DFT results

Co₂Fe₄TeSe₅ (Pm) / r²SCAN / mean atomic volume: 23 A^3/atom
Cs₂PbSi (P4̄2c) / r²SCAN / net magnetic moment μ: 0.0 μB per atom
Ti₂O₂Te (C2) / r²SCAN+U / net magnetic moment μ: 0.4 μB per atom
BaOs₂Si₂(1 0 0) slab (Pnma) / r²SCAN / surface energy σ: 0.9 J m-2
chalcopyrite Ga₀.₅Al₀.₅As(1 0 1) slab (I4̄2d) / r²SCAN / surface energy σ: 1.1 J m-2
AcAlO₃ (Pm3̄m) / r²SCAN / mean atomic volume: 12 A^3/atom
Y₃GaN₂ (P6₃/mmc) / G₀W₀@r²SCAN / G0W0 electron lifetime at 2 eV: 5.0 fs / inelastic mean free path of electrons at 2 eV from one-shot GW: 2.4 nm / inelastic mean free path of electrons at 5 eV from one-shot GW: 0.7 nm / quasihole lifetime at 2 eV from one-shot GW: 3.5 fs / inelastic scattering length of holes at 2 eV in the G0W0 approximation: 1.1 nm
AlP (aluminum phosphide) (Ima2) / r²SCAN / mean atomic volume: 23 A^3/atom